Simulation summary

compound	system	method	remark	result
indium zinc oxide (amorphous, 2 In per 1 Zn)	O atom (bonded to 3 In and 1 Zn; 3.29 Å from the defect) at an O vacancy with one H 2.8 Å away (charge -1; as H on metal; the missing O was bonded to 3 In; the metals nearest to the vacant site are In at 1.4 Å, Zn at 2.0 Å, Zn at 2.4 Å, In at 2.5 Å and Zn at 3.2 Å)	r2SCAN	not checked against measurements; a learned potential made the glass; the structure isn't a minimum in HSE06; it may ionize in a larger cell; metals trap two of the electrons, and in HSE06 such forms are almost never as stable as charge +1; without the cell's charged background, about 0.2 eV higher per unit of positive charge; with the core hole its sign may differ	initial-state O 1s binding-energy shift (relative to its element's mean in the defect-free film) 0.31 eV; initial-state O 1s binding-energy shift (relative to the same atom without the defect) 0.06 eV
indium zinc oxide (amorphous, 5 In per 1 Zn)	O atom (bonded to 4 In; 3.34 Å from the defect) at interstitial H (charge -1; as a hydroxyl; nearest metals Zn at 2.5 Å, In at 2.7 Å, In at 2.9 Å, In at 2.9 Å and In at 3.1 Å)	r2SCAN	not checked against measurements; a learned potential made the glass; it may ionize in a larger cell; metals trap two of the electrons, and in HSE06 such forms are almost never as stable as charge +1; includes a lasting rearrangement of the glass; without the cell's charged background, about 0.2 eV higher per unit of positive charge; with the core hole its sign may differ	initial-state O 1s binding-energy shift (relative to its element's mean in the defect-free film) -0.26 eV; initial-state O 1s binding-energy shift (relative to the same atom without the defect) -0.02 eV
amorphous In-Ga-Zn-O (In:Ga:Zn = 1:4:1)	O atom (bonded to 1 In and 2 Ga; 2.71 Å from the defect) at an O vacancy holding one H (charge +1; as H on metal; the missing O was bonded to 1 In and 2 Ga; nearest metals Ga at 2.1 Å, In at 2.5 Å, Ga at 2.6 Å, Ga at 3.2 Å and Ga at 3.4 Å)	r2SCAN	not checked against measurements; a learned potential made the glass; without the cell's charged background, about 0.2 eV higher per unit of positive charge; with the core hole its sign may differ	initial-state O 1s binding-energy shift (relative to its element's mean in the defect-free film) -0.69 eV; initial-state O 1s binding-energy shift (relative to the same atom without the defect) 0.13 eV
amorphous In-Ga-Zn-O (In:Ga:Zn = 3:2:1)	O atom (bonded to 4 In; to 3 In without the defect; 3.58 Å from the defect) at an O vacancy (charge +2; the missing O was bonded to 2 In, 1 Ga and 1 Zn; nearest metals Ga at 2.0 Å, In at 2.1 Å, Zn at 2.2 Å, In at 2.2 Å and In at 3.4 Å)	r2SCAN	not checked against measurements; a learned potential made the glass; without the cell's charged background, about 0.2 eV higher per unit of positive charge; with the core hole its sign may differ	initial-state O 1s binding-energy shift (relative to its element's mean in the defect-free film) 0.12 eV; initial-state O 1s binding-energy shift (relative to the same atom without the defect) 0.24 eV
indium zinc oxide (amorphous, 1 In per 2 Zn)	O atom (bonded to 1 In and 3 Zn; 3.27 Å from the defect) at an O vacancy (charge 0; the missing O was bonded to 1 In and 2 Zn; nearest metals Zn at 1.6 Å, Zn at 1.6 Å, In at 1.9 Å, Zn at 3.3 Å and Zn at 3.4 Å)	r2SCAN	not checked against measurements; a learned potential made the glass; with the core hole its sign may differ	initial-state O 1s binding-energy shift (relative to its element's mean in the defect-free film) 0.07 eV; initial-state O 1s binding-energy shift (relative to the same atom without the defect) 0.06 eV
gallium zinc oxide (amorphous, 1 Ga per 5 Zn)	O atom (bonded to 2 Ga and 1 Zn; 2.88 Å from the defect) at an O vacancy holding one H (charge -1; as H on metal; the missing O was bonded to 1 Ga and 3 Zn; nearest metals Ga at 1.6 Å, Zn at 1.8 Å, Zn at 2.1 Å, Zn at 2.7 Å and Ga at 3.2 Å)	r2SCAN	not checked against measurements; a learned potential made the glass; metals trap two of the electrons, and in HSE06 such forms are almost never as stable as charge +1; without the cell's charged background, about 0.2 eV higher per unit of positive charge; with the core hole its sign may differ	initial-state O 1s binding-energy shift (relative to its element's mean in the defect-free film) 0.47 eV; initial-state O 1s binding-energy shift (relative to the same atom without the defect) 0.19 eV
a-InGaZnO4	O atom (bonded to 2 In, 1 Ga and 1 Zn; 3.69 Å from the defect) at an O vacancy with one H 4.0 Å away (charge -1; as H on metal; the missing O was bonded to 1 In, 1 Ga and 1 Zn; the metals nearest to the vacant site are Ga at 1.4 Å, In at 1.7 Å, Zn at 2.2 Å, Zn at 3.3 Å and In at 3.5 Å)	r2SCAN	not checked against measurements; a learned potential made the glass; metals trap two of the electrons, and in HSE06 such forms are almost never as stable as charge +1; without the cell's charged background, about 0.2 eV higher per unit of positive charge; with the core hole its sign may differ	initial-state O 1s binding-energy shift (relative to its element's mean in the defect-free film) -0.20 eV; initial-state O 1s binding-energy shift (relative to the same atom without the defect) 0.08 eV
amorphous In-Ga-Zn-O (In:Ga:Zn = 5:1:6)	O atom (bonded to 1 Ga and 2 Zn; 2.92 Å from the defect) at an O vacancy holding one H (charge +1; as H on metal; the missing O was bonded to 3 In and 1 Ga; nearest metals Ga at 1.7 Å, In at 2.4 Å, In at 2.4 Å, In at 2.8 Å and Zn at 3.5 Å)	r2SCAN	not checked against measurements; a learned potential made the glass; without the cell's charged background, about 0.2 eV higher per unit of positive charge; with the core hole its sign may differ	initial-state O 1s binding-energy shift (relative to its element's mean in the defect-free film) -0.01 eV; initial-state O 1s binding-energy shift (relative to the same atom without the defect) -0.02 eV
amorphous In-Ga-Zn-O (In:Ga:Zn = 2:1:2)	O atom (bonded to 3 In and 1 Ga; 3.98 Å from the defect) at an O vacancy (charge +2; the missing O was bonded to 1 In, 1 Ga and 1 Zn; nearest metals Ga at 1.9 Å, Zn at 2.0 Å, In at 2.6 Å, Ga at 3.3 Å and Ga at 3.3 Å)	r2SCAN	not checked against measurements; a learned potential made the glass; includes a lasting rearrangement of the glass; without the cell's charged background, about 0.2 eV higher per unit of positive charge; with the core hole its sign may differ	initial-state O 1s binding-energy shift (relative to its element's mean in the defect-free film) 1.02 eV; initial-state O 1s binding-energy shift (relative to the same atom without the defect) 0.15 eV
amorphous In-Ga-Zn oxide (In:Ga:Zn = 2:3:1)	O atom (bonded to 3 In; 2.98 Å from the defect) at an O vacancy holding two H (charge +2; as one H on metal and a hydroxyl; the missing O was bonded to 2 In and 2 Ga; nearest metals Ga at 1.9 Å, Ga at 2.4 Å, In at 2.5 Å, In at 3.0 Å and In at 3.4 Å)	r2SCAN	not checked against measurements; a learned potential made the glass; without the cell's charged background, about 0.2 eV higher per unit of positive charge; with the core hole its sign may differ	initial-state O 1s binding-energy shift (relative to its element's mean in the defect-free film) -0.17 eV; initial-state O 1s binding-energy shift (relative to the same atom without the defect) 0.23 eV
indium zinc oxide (amorphous, 1 In per 5 Zn)	O atom (bonded to 1 In and 3 Zn; 3.69 Å from the defect) at interstitial H (charge -1; as a hydroxyl; nearest metals Zn at 2.4 Å, Zn at 2.4 Å, Zn at 2.7 Å, Zn at 2.7 Å and Zn at 3.0 Å)	r2SCAN	not checked against measurements; a learned potential made the glass; it may ionize in a larger cell; metals trap two of the electrons, and in HSE06 such forms are almost never as stable as charge +1; includes a lasting rearrangement of the glass; without the cell's charged background, about 0.2 eV higher per unit of positive charge; with the core hole its sign may differ	initial-state O 1s binding-energy shift (relative to its element's mean in the defect-free film) -0.17 eV; initial-state O 1s binding-energy shift (relative to the same atom without the defect) -0.30 eV
a-Ga2O3	O atom (bonded to 3 Ga; 2.94 Å from the defect) at interstitial H (charge -1; as a hydroxyl; nearest metals Ga at 2.5 Å, Ga at 2.5 Å, Ga at 2.7 Å, Ga at 2.9 Å and Ga at 3.1 Å)	r2SCAN	not checked against measurements; a learned potential made the glass; metals trap two of the electrons; without the cell's charged background, about 0.2 eV higher per unit of positive charge; with the core hole its sign may differ	initial-state O 1s binding-energy shift (relative to its element's mean in the defect-free film) -0.01 eV; initial-state O 1s binding-energy shift (relative to the same atom without the defect) -0.27 eV
amorphous In-Ga-Zn-O (In:Ga:Zn = 1:3:6)	O atom (bonded to 2 Ga and 1 Zn; 3.45 Å from the defect) at interstitial H (charge -1; as H on metal; nearest metals Zn at 1.6 Å, In at 2.2 Å, Zn at 2.6 Å, Ga at 2.7 Å and Ga at 3.1 Å)	r2SCAN	not checked against measurements; a learned potential made the glass; usually not the lowest form at this charge; includes a lasting rearrangement of the glass; without the cell's charged background, about 0.2 eV higher per unit of positive charge; with the core hole its sign may differ	initial-state O 1s binding-energy shift (relative to its element's mean in the defect-free film) -0.20 eV; initial-state O 1s binding-energy shift (relative to the same atom without the defect) -0.03 eV
indium gallium oxide (amorphous, 1 In per 1 Ga)	O atom (neighbours Ga at 1.82 Å (which has 4 O), Ga at 1.84 Å (4 O), In at 2.24 Å (6 O); 1.98 Å from the defect) at an O vacancy (charge +2; the missing O was bonded to 1 In and 2 Ga; nearest metals Ga at 2.2 Å, Ga at 2.3 Å, In at 2.5 Å, Ga at 2.8 Å and Ga at 3.6 Å)	r2SCAN	not checked against measurements; a learned potential made the glass; without the cell's charged background, about 0.2 eV higher per unit of positive charge; with the core hole its sign may differ	initial-state O 1s binding-energy shift (relative to its element's mean in the defect-free film) 1.15 eV; initial-state O 1s binding-energy shift (relative to the same atom without the defect) 0.98 eV
gallium zinc oxide (amorphous, 5 Ga per 1 Zn)	O atom (bonded to 4 Ga; 3.04 Å from the defect) at an O vacancy holding one H (charge -1; as H on metal; the missing O was bonded to 2 Ga and 1 Zn; nearest metals Ga at 1.4 Å, Ga at 1.8 Å, Zn at 2.8 Å, Ga at 3.2 Å and Ga at 3.3 Å)	r2SCAN	not checked against measurements; a learned potential made the glass; metals trap two of the electrons; without the cell's charged background, about 0.2 eV higher per unit of positive charge; with the core hole its sign may differ	initial-state O 1s binding-energy shift (relative to its element's mean in the defect-free film) 0.05 eV; initial-state O 1s binding-energy shift (relative to the same atom without the defect) -0.21 eV
indium gallium oxide (amorphous, 2 In per 1 Ga)	O atom (bonded to 3 In and 1 Ga; 2.70 Å from the defect) at interstitial H (charge +1; as a hydroxyl; nearest metals In at 2.5 Å, In at 2.5 Å, In at 2.6 Å, In at 2.9 Å and Ga at 3.0 Å)	r2SCAN	not checked against measurements; a learned potential made the glass; without the cell's charged background, about 0.2 eV higher per unit of positive charge; with the core hole its sign may differ	initial-state O 1s binding-energy shift (relative to its element's mean in the defect-free film) 0.10 eV; initial-state O 1s binding-energy shift (relative to the same atom without the defect) 0.03 eV
amorphous In-Ga-Zn oxide (In:Ga:Zn = 1:1:2)	O atom (bonded to 2 In, 1 Ga and 1 Zn; 3.88 Å from the defect) at an O vacancy with one H 2.2 Å away (charge -1; as H on metal; the missing O was bonded to 2 Ga and 1 Zn; the metals nearest to the vacant site are Ga at 1.6 Å, Zn at 1.7 Å, Ga at 2.7 Å, Zn at 3.1 Å and Zn at 3.2 Å)	r2SCAN	not checked against measurements; a learned potential made the glass; metals trap two of the electrons, and in HSE06 such forms are almost never as stable as charge +1; includes a lasting rearrangement of the glass; without the cell's charged background, about 0.2 eV higher per unit of positive charge; with the core hole its sign may differ	initial-state O 1s binding-energy shift (relative to its element's mean in the defect-free film) 0.09 eV; initial-state O 1s binding-energy shift (relative to the same atom without the defect) 0.11 eV
gallium zinc oxide (amorphous, 2 Ga per 1 Zn)	O atom (bonded to 2 Ga and 1 Zn; 2.82 Å from the defect) at interstitial H (charge -1; as H on metal; nearest metals Ga at 1.6 Å, Zn at 1.8 Å, Ga at 2.9 Å, Ga at 3.2 Å and Zn at 3.2 Å)	r2SCAN	not checked against measurements; a learned potential made the glass; usually not the lowest form at this charge; without the cell's charged background, about 0.2 eV higher per unit of positive charge; with the core hole its sign may differ	initial-state O 1s binding-energy shift (relative to its element's mean in the defect-free film) -0.36 eV; initial-state O 1s binding-energy shift (relative to the same atom without the defect) -0.14 eV
amorphous Ga-Zn oxide (Ga:Zn = 1:1)	O atom (bonded to 2 Ga and 1 Zn; 2.04 Å from the defect) at an O vacancy (charge 0; the missing O was bonded to 2 Ga and 2 Zn; nearest metals Ga at 1.2 Å, Ga at 1.6 Å, Zn at 2.4 Å, Zn at 2.4 Å and Zn at 3.4 Å)	r2SCAN	not checked against measurements; a learned potential made the glass; with the core hole its sign may differ	initial-state O 1s binding-energy shift (relative to its element's mean in the defect-free film) 0.16 eV; initial-state O 1s binding-energy shift (relative to the same atom without the defect) 0.36 eV
indium gallium oxide (amorphous, 1 In per 5 Ga)	O atom (bonded to 3 Ga; 3.09 Å from the defect) at interstitial H (charge +1; as a hydroxyl; nearest metals Ga at 2.4 Å, Ga at 2.5 Å, Ga at 2.6 Å, Ga at 2.8 Å and Ga at 3.1 Å)	r2SCAN	not checked against measurements; a learned potential made the glass; includes a lasting rearrangement of the glass; without the cell's charged background, about 0.2 eV higher per unit of positive charge; with the core hole its sign may differ	initial-state O 1s binding-energy shift (relative to its element's mean in the defect-free film) 0.64 eV; initial-state O 1s binding-energy shift (relative to the same atom without the defect) 0.09 eV
indium zinc oxide (amorphous, 1 In per 1 Zn)	O atom (bonded to 3 In and 1 Zn; 2.80 Å from the defect) at interstitial H (charge +1; as a hydroxyl; nearest metals Zn at 2.3 Å, Zn at 2.3 Å, Zn at 2.6 Å, In at 2.6 Å and In at 2.8 Å)	r2SCAN	not checked against measurements; a learned potential made the glass; without the cell's charged background, about 0.2 eV higher per unit of positive charge; with the core hole its sign may differ	initial-state O 1s binding-energy shift (relative to its element's mean in the defect-free film) 0.28 eV; initial-state O 1s binding-energy shift (relative to the same atom without the defect) 0.16 eV
amorphous In-Ga-Zn oxide (In:Ga:Zn = 2:1:3)	O atom (neighbours Zn at 2.04 Å (which has 5 O), In at 2.07 Å (4 O), In at 2.12 Å (5 O), Zn at 2.14 Å (5 O); 2.73 Å from the defect) at an O vacancy (charge 0; the missing O was bonded to 2 In and 1 Zn; nearest metals In at 1.7 Å, In at 2.2 Å, Zn at 2.4 Å, In at 3.0 Å and In at 3.1 Å)	r2SCAN	not checked against measurements; a learned potential made the glass; with the core hole its sign may differ	initial-state O 1s binding-energy shift (relative to its element's mean in the defect-free film) 0.15 eV; initial-state O 1s binding-energy shift (relative to the same atom without the defect) 0.27 eV
amorphous In-Ga-Zn-O (In:Ga:Zn = 3:1:1)	O atom (bonded to 3 In and 1 Zn; 2.98 Å from the defect) at an O vacancy with one H 3.4 Å away (charge -1; as H on metal; the missing O was bonded to 2 In, 1 Ga and 1 Zn; the metals nearest to the vacant site are In at 1.9 Å, In at 1.9 Å, In at 2.5 Å, Zn at 2.5 Å and Ga at 3.3 Å)	r2SCAN	not checked against measurements; a learned potential made the glass; metals trap two of the electrons, and in HSE06 such forms are almost never as stable as charge +1; without the cell's charged background, about 0.2 eV higher per unit of positive charge; with the core hole its sign may differ	initial-state O 1s binding-energy shift (relative to its element's mean in the defect-free film) -0.09 eV; initial-state O 1s binding-energy shift (relative to the same atom without the defect) -0.05 eV
amorphous In-Ga-Zn-O (In:Ga:Zn = 1:2:1)	O atom (bonded to 2 In and 1 Ga; 2.64 Å from the defect) at an O vacancy holding one H (charge +1; as H on metal; the missing O was bonded to 1 In and 2 Ga; nearest metals Ga at 1.8 Å, In at 2.3 Å, Zn at 2.8 Å, Zn at 2.8 Å and Zn at 3.1 Å)	r2SCAN	not checked against measurements; a learned potential made the glass; without the cell's charged background, about 0.2 eV higher per unit of positive charge; with the core hole its sign may differ	initial-state O 1s binding-energy shift (relative to its element's mean in the defect-free film) -0.12 eV; initial-state O 1s binding-energy shift (relative to the same atom without the defect) 0.12 eV
amorphous In-Ga-Zn-O (In:Ga:Zn = 4:1:1)	O atom (bonded to 1 In and 2 Zn; 3.09 Å from the defect) at interstitial H (charge +1; as a hydroxyl; nearest metals In at 2.5 Å, In at 2.5 Å, In at 2.8 Å, In at 3.0 Å and In at 3.3 Å)	r2SCAN	not checked against measurements; a learned potential made the glass; without the cell's charged background, about 0.2 eV higher per unit of positive charge; with the core hole its sign may differ	initial-state O 1s binding-energy shift (relative to its element's mean in the defect-free film) -0.58 eV; initial-state O 1s binding-energy shift (relative to the same atom without the defect) 0.06 eV
indium zinc oxide (amorphous, 1 In per 3 Zn)	O atom (bonded to 1 In and 3 Zn; 3.95 Å from the defect) at an O vacancy holding two H (charge +2; as one H on metal and a hydroxyl; the missing O was bonded to 3 In and 1 Zn; nearest metals Zn at 1.7 Å, In at 2.0 Å, In at 2.6 Å, In at 3.0 Å and In at 3.6 Å)	r2SCAN	not checked against measurements; a learned potential made the glass; without the cell's charged background, about 0.2 eV higher per unit of positive charge; with the core hole its sign may differ	initial-state O 1s binding-energy shift (relative to its element's mean in the defect-free film) 0.05 eV; initial-state O 1s binding-energy shift (relative to the same atom without the defect) 0.01 eV
amorphous In-Ga-Zn-O (In:Ga:Zn = 5:1:3)	O atom (neighbours Ga at 1.88 Å (which has 4 O), Zn at 2.06 Å (4 O), Zn at 2.12 Å (5 O), In at 2.25 Å (6 O)), defect-free, quenched sample 6	r2SCAN	not checked against measurements; a learned potential made the glass	initial-state O 1s binding-energy shift (relative to its element's mean in the defect-free film) 0.28 eV
amorphous In-Ga-Zn oxide (In:Ga:Zn = 10:1:1)	O atom (bonded to 3 In and 1 Zn; 3.10 Å from the defect) at an O vacancy (charge +2; the missing O was bonded to 2 In and 1 Zn; nearest metals Zn at 1.9 Å, In at 2.2 Å, In at 2.3 Å, In at 3.2 Å and In at 3.5 Å)	r2SCAN	not checked against measurements; a learned potential made the glass; without the cell's charged background, about 0.2 eV higher per unit of positive charge; with the core hole its sign may differ	initial-state O 1s binding-energy shift (relative to its element's mean in the defect-free film) 0.39 eV; initial-state O 1s binding-energy shift (relative to the same atom without the defect) 0.02 eV
amorphous In-Ga-Zn-O (In:Ga:Zn = 3:1:2)	O atom (bonded to 2 In, 1 Ga and 1 Zn; 3.22 Å from the defect) at an O vacancy (charge 0; the missing O was bonded to 3 In; nearest metals In at 1.9 Å, In at 1.9 Å, In at 2.3 Å, Zn at 3.5 Å and Zn at 3.5 Å)	r2SCAN	not checked against measurements; a learned potential made the glass; with the core hole its sign may differ	initial-state O 1s binding-energy shift (relative to its element's mean in the defect-free film) -0.17 eV; initial-state O 1s binding-energy shift (relative to the same atom without the defect) 0.01 eV
indium gallium oxide (amorphous, 1 In per 2 Ga)	O atom (bonded to 3 In and 1 Ga; 2.77 Å from the defect) at an O vacancy holding one H (charge +1; as H on metal; the missing O was bonded to 2 Ga; nearest metals Ga at 1.8 Å, Ga at 2.0 Å, Ga at 2.7 Å, In at 3.3 Å and In at 3.6 Å)	r2SCAN	not checked against measurements; a learned potential made the glass; without the cell's charged background, about 0.2 eV higher per unit of positive charge; with the core hole its sign may differ	initial-state O 1s binding-energy shift (relative to its element's mean in the defect-free film) 0.68 eV; initial-state O 1s binding-energy shift (relative to the same atom without the defect) 0.10 eV
a-In2O3	O atom (bonded to 4 In; 3.51 Å from the defect) at an O vacancy holding two H (charge +2; as one H on metal and a hydroxyl; the missing O was bonded to 3 In; nearest metals In at 2.2 Å, In at 2.3 Å, In at 2.4 Å, In at 3.2 Å and In at 3.2 Å)	r2SCAN	not checked against measurements; a learned potential made the glass; without the cell's charged background, about 0.2 eV higher per unit of positive charge; with the core hole its sign may differ	initial-state O 1s binding-energy shift (relative to its element's mean in the defect-free film) 0.31 eV; initial-state O 1s binding-energy shift (relative to the same atom without the defect) 0.18 eV
gallium zinc oxide (amorphous, 1 Ga per 2 Zn)	O atom (bonded to 2 Ga and 1 Zn; 4.00 Å from the defect) at an O vacancy (charge 0; the missing O was bonded to 2 Ga and 1 Zn; nearest metals Zn at 1.5 Å, Ga at 1.9 Å, Ga at 2.4 Å, Ga at 2.9 Å and Zn at 3.2 Å)	r2SCAN	not checked against measurements; a learned potential made the glass; includes a lasting rearrangement of the glass; with the core hole its sign may differ	initial-state O 1s binding-energy shift (relative to its element's mean in the defect-free film) 0.11 eV; initial-state O 1s binding-energy shift (relative to the same atom without the defect) 0.12 eV